Computed values

[r2SCAN meta-GGA] W at the Σ11 (113)[1-10] symmetric tilt grain boundary in bcc Mo, substituting for Mo 2.4 Å from the boundary plane, one solute atom per 0.99 nm² (remark: this method missed its lab check): segregation energy relative to a substitutional site in bulk Mo (negative = favorable segregation) = 0.03 eV